DFT results

DFT-r2SCAN gives NdMnSbO [P4/nmm] an antimony 5p occupation number per atom of 4.2, an occupied Sb 5p band centre relative to the VBM of -2.50 eV, an oxygen 2p occupation number per atom of 4.8 and an occupied O 2p band centre relative to the VBM of -4.19 eV.
r²SCAN+rVV10 gives Rb2LiSb [No. 63] a hole effective mass along the a axis of 2.8 m0, a hole mass parallel to the c-axis of 2.8 m0 and an effective mass of holes in the b direction of 6.5 m0.
DFT-r2SCAN predicts that RbCr3S3 [No. 176] has an average net Bader charge per Rb atom of 0.84 e, an average net Bader charge per Cr atom of 0.91 e and an average net Bader charge per S atom of -1.19 e.
r²SCAN+rVV10 shifted to the HSE06 gap predicts that C13H14N2O2S [No. 4] has a principal refractive index at 589 nm (51° from a) of 1.61, a n (E ∥ b, λ = 589 nm) of 1.80 and a 589 nm refractive index for polarization 39° off the c-axis of 2.04.
r²SCAN+SOC predicts that Sr3CrN4 [Pbca] has a r2SCAN+SOC band gap of 1.85 eV.
DFT-r2SCAN predicts that Ba3ScSn2O9 [No. 164] has a tin 5p occupation number per atom of 0.9, a DOS-weighted average of E − EF over occupied Sn 5p states of -3.50 eV, an oxygen 2p occupation number per atom of 5.1 and a DOS-weighted average of E − EF over occupied O 2p states of -1.55 eV.
DFT-r2SCAN gives NiPd3Cu4 [P4/mmm] a L* (CIELAB colour) of 83, a CIELAB a* of 1, a b* of 4 and a chroma C* of 4.
DFT-r2SCAN gives Ca2InGa7 [No. 115] a formation enthalpy of -0.4 eV/atom.
r²SCAN shifted to the HSE06 gap predicts that Sr3(BO3)2 (strontium orthoborate) [No. 58] has a long-wavelength refractive index of 1.66, an ε∞ of 2.75, a refractive index at a wavelength of 589 nm of 1.67, a zero-frequency electronic birefringence Δn(0) of 0.021, an optical birefringence at 589 nm of 0.022 and an Abbe's number of 58.
DFT-r2SCAN predicts that La2Cu2O2SeS [No. 99] has a copper electric field gradient (Vzz) of -1.15 ×10²¹ V/m², an EFG asymmetry (Cu) of 0.12, a modulus of the copper nuclear quadrupole coupling e²Qq/h of 6.14 MHz, a highest pure quadrupole resonance frequency of copper of 3.08 MHz, an oxygen electric field gradient (Vzz) of 0.81 ×10²¹ V/m² and an EFG asymmetry (O) of 0.18.
DFT-r2SCAN gives LaCuGa2Si [No. 44] an interband ε2 averaged over 800–2500 nm of 40.
DFT-r2SCAN predicts that ScAmO3 [No. 62] has an n-type DOS effective mass of 11 m0, an electron effective density of states (Nc) at 300 K of 9.1e+20 cm^-3, a separation between the lowest conduction band and the next one of the same spin of 0.00 eV, a separation between the spin-up and spin-down conduction band minima of 2.17 eV, a hole effective mass mh* of 3.8 m0 and a mh* (DOS) of 2.2 m0.